WSi2 (I4/mmm), free-standing 1.82 nm thick (110) film, 8 atomic layers
functional: RPBE on rescaled r2SCAN geometries
DOS at E_F: 0.444 states/(eV atom)

tetragonal NbAs (niobium arsenide) (I41md, #109), freestanding (001) thin film (t = 1.77 nm), 12-atomic-layer slab, asymmetric termination, ordered O adsorption on the Nb-terminated top side at a coverage of 8.3 × 10¹⁴ atoms/cm²
functional: PBEsol on rescaled r2SCAN geometries
Fermi-level DOS normalized per conductor atom: 0.238 states/(eV atom)